Calculated properties

Q: What does r2SCAN+rVV10 give for La5Ag2N2 (Ima2)?
A: The formation energy is -0.77 eV per atom.

Task: estimate the r2SCAN result for MgPtZn11 (C2/m).
Answer: states at the Fermi level 0.29 per eV per atom

Task: estimate the r2SCAN result for Zr6Co2Cu (Immm).
Answer: formation energy -0.10 eV per atom

Task: estimate the r2SCAN+rVV10 result for BaGaBi2 (C2/c).
Answer: reflectance (450 nm) 55 %, reflectance (550 nm) 55 %, reflectance (633 nm) 51 % and reflectance (650 nm) 51 %

Task: estimate the r2SCAN result for CaScZn2 (P4/mmm).
Answer: elastic constant (C11) 82.7 GPa, elastic constant (C12) 46.1 GPa, elastic constant (C13) 33.7 GPa, elastic constant (C33) 104 GPa, elastic constant (C44) 43.4 GPa and elastic constant (C66) 59.6 GPa

Q: What does HSE06 give for CoNb2O6 (cobalt niobate) (C2/m)?
A: The sizes of the largest moments within atomic spheres (Co) is 2.60 μB.

Task: estimate the r2SCAN result for AgNi2VS4 (P-42m).
Answer: formation energy -0.64 eV per atom

Task: estimate the r2SCAN result for orthorhombic CaNbO3.
Answer: absorption of a small sphere in water (400 to 700 nm) 7.1 μm²/μm³ and absorption of a small sphere in water (700 to 1350 nm) 45 μm²/μm³